First-principles data

According to transition-state theory on HSE06-D3(BJ)//r2SCAN+rVV10, the reaction O-Ni(EtCp)* + H2O → O-Ni(OH)* + EtCpH (co-reactant's ligand exchange; following O-H* + Ni(EtCp)2 → O-Ni(EtCp)* + EtCpH; the grafted Ni is bonded to one O and one OH of the surface) on SiO2(101) surface (α-cristobalite) bearing 4.9 OH/nm² as single silanols (1.63 nm² cell) (remark: r2SCAN+rVV10 missed its lab check on barriers; a lower path may exist; the products lie above the transition state) has a log10 of the rate of crossing the barrier in s⁻¹ (from the gas at 1 Torr, per free site, 100 °C) of -3.3, a log10 of the rate of crossing the barrier in s⁻¹ (from the gas at 1 Torr, per free site, 200 °C) of -2.2, a log10 of the rate of crossing the barrier in s⁻¹ (from the gas at 1 Torr, per free site, 300 °C) of -1.5, a log10 of the rate of crossing the barrier in s⁻¹ (from the gas at 1 Torr, per free site, 400 °C) of -1.0, a log10 of the rate constant of crossing the barrier in s⁻¹ (from the adsorbed state, 100 °C) of -1.7 and a log10 of the rate constant of crossing the barrier in s⁻¹ (from the adsorbed state, 200 °C) of 1.3. At the transition-state theory on HSE06-D3(BJ)//r2SCAN+rVV10 with a ωB97M-V cluster correction level, the etch step ClF(g) → Cl (on the site's own Si) + F (on the site's own Si), with the surface's Si-Si (the named bond) and Si-F parted, and Si-F formed (the first reaction of ClF near the Si-Si back bond of (*Si)3SiF) on F-terminated Si(111) with one F per top-layer Si atom (1.15 nm² cell) (remark: r2SCAN+rVV10 missed its lab check on barriers; another bond may react more easily) shows a log10 of the rate of crossing the barrier in s⁻¹ (from the gas at 1 Torr, per free site, 25 °C) of -12.4, a log10 of the rate of crossing the barrier in s⁻¹ (from the gas at 1 Torr, per free site, 250 °C) of -5.7 and a log10 of the rate of crossing the barrier in s⁻¹ (from the gas at 1 Torr, per free site, 600 °C) of -2.0. According to transition-state theory on HSE06-D3(BJ)//r2SCAN+rVV10, the reaction Ga(CH3)3(g) + NH2* → NH(Ga(CH3)2)* + CH4(g) (exchange with a surface group; the two bonds swap partners) at a surface In atom on (0001) surface of InN, hydrogen-terminated away from the reaction site (H on three top atoms in four, a neighbouring In bears H, 1.30 nm² cell) (remark: not checked against measurements; other bonds change too; the surface rearranged as it relaxed) has a log10 of the rate of crossing the barrier in s⁻¹ (from the gas at 1 Torr, per free site, 400 °C) of -2.4, a log10 of the rate of crossing the barrier in s⁻¹ (from the gas at 1 Torr, per free site, 550 °C) of -1.9 and a log10 of the rate of crossing the barrier in s⁻¹ (from the gas at 1 Torr, per free site, 700 °C) of -1.5. According to transition-state theory on RPBE//r2SCAN+rVV10, the etch step (*Ge)2(*GeH)Ge(NH2) + H2O(g) → (*Ge)2Ge(NH2)(OH) + *GeH2 (H2O breaking the Ge-Ge dimer bond) on (2×1)-reconstructed Ge(100) surface with each dimer atom capped by a single H (1.28 nm² cell) (remark: r2SCAN+rVV10 missed its lab check on barriers) has a log10 of the rate of crossing the barrier in s⁻¹ (from the gas at 1 Torr, per free site, 25 °C) of -18.6, a log10 of the rate of crossing the barrier in s⁻¹ (from the gas at 1 Torr, per free site, 250 °C) of -9.4 and a log10 of the rate of crossing the barrier in s⁻¹ (from the gas at 1 Torr, per free site, 600 °C) of -4.4. At the transition-state theory on ωB97M-V//r2SCAN+rVV10 level, the reaction Si2H6(g) → SiH3* + SiH3* (dissociative adsorption; SiH3 goes to the In atom and SiH3 to the Sb atom) at two bonded surface atoms (bare In and bare Sb) on bare InSb(110) (1.80 nm² cell) (remark: r2SCAN+rVV10 missed its lab check on barriers) shows a log10 of the rate of crossing the barrier in s⁻¹ (from the gas at 1 Torr, per free site, 300 °C) of -9.3, a log10 of the rate of crossing the barrier in s⁻¹ (from the gas at 1 Torr, per free site, 400 °C) of -7.5, a log10 of the rate of crossing the barrier in s⁻¹ (from the gas at 1 Torr, per free site, 500 °C) of -6.2, a log10 of the rate constant of crossing the barrier in s⁻¹ (from the adsorbed state, 300 °C) of -3.8, a log10 of the rate constant of crossing the barrier in s⁻¹ (from the adsorbed state, 400 °C) of -1.4 and a log10 of the rate constant of crossing the barrier in s⁻¹ (from the adsorbed state, 500 °C) of 0.4. At the transition-state theory on HSE06-D3(BJ)//r2SCAN+rVV10 with a CCSD(T) cluster correction level, the reaction N-SiHCl2* + NH2 → N-SiHCl(NH2)* + Cl (ligand's substitution by a radical; following N-H* + SiHCl3 → N-SiHCl2* + HCl; the grafted Si is bonded to one NH of the surface) on β-Si3N4(0001) with 6.0 NH2 and 6.0 NH per nm² (1.50 nm² cell) (remark: not checked against measurements; a barrierless path may exist; a higher saddle may lie on the way; a lower path may exist; the products lie above the transition state) shows a log10 of the rate of crossing the barrier in s⁻¹ (from the gas at 1 Torr, per free site, 100 °C) of -3.3, a log10 of the rate of crossing the barrier in s⁻¹ (from the gas at 1 Torr, per free site, 200 °C) of -2.1, a log10 of the rate of crossing the barrier in s⁻¹ (from the gas at 1 Torr, per free site, 300 °C) of -1.3 and a log10 of the rate of crossing the barrier in s⁻¹ (from the gas at 1 Torr, per free site, 400 °C) of -0.7. According to transition-state theory on ωB97M-V//r2SCAN+rVV10, the reaction In(CH3)3(g) + H* → In(CH3)2* + CH4(g) (exchange with a surface group; the molecule's C atom bonds to the surface group's H atom, and the rest of the molecule stays on the surface) at a surface P atom on H-covered InP(001)-2×2 (one H on each dimer, 1.39 nm² cell) (remark: not checked against measurements) has a log10 of the rate of crossing the barrier in s⁻¹ (from the gas at 1 Torr, per free site, 400 °C) of -1.2, a log10 of the rate of crossing the barrier in s⁻¹ (from the gas at 1 Torr, per free site, 550 °C) of -0.9, a log10 of the rate of crossing the barrier in s⁻¹ (from the gas at 1 Torr, per free site, 700 °C) of -0.7, a log10 of the rate constant of crossing the barrier in s⁻¹ (from the adsorbed state, 400 °C) of 4.1, a log10 of the rate constant of crossing the barrier in s⁻¹ (from the adsorbed state, 550 °C) of 5.6 and a log10 of the rate constant of crossing the barrier in s⁻¹ (from the adsorbed state, 700 °C) of 6.7. According to transition-state theory on rev-vdW-DF2//r2SCAN+rVV10, the etch step CH2F2(g) → CH2F (on 1 O) + F (on 2 Ga), with the surface's O-Ga formed (CH2F2 breaking its C-F bond) on bare β-Ga2O3(010) slab (1.37 nm² cell) (remark: not checked against measurements; the surface is metastable, as it has a lower form) has a log10 of the rate of crossing the barrier in s⁻¹ (from the gas at 1 Torr, per free site, 25 °C) of -7.5, a log10 of the rate of crossing the barrier in s⁻¹ (from the gas at 1 Torr, per free site, 250 °C) of -3.9, a log10 of the rate of crossing the barrier in s⁻¹ (from the gas at 1 Torr, per free site, 600 °C) of -1.7, a log10 of the rate constant of crossing the barrier in s⁻¹ (from the adsorbed state, 25 °C) of -5.5, a log10 of the rate constant of crossing the barrier in s⁻¹ (from the adsorbed state, 250 °C) of 2.2 and a log10 of the rate constant of crossing the barrier in s⁻¹ (from the adsorbed state, 600 °C) of 6.3.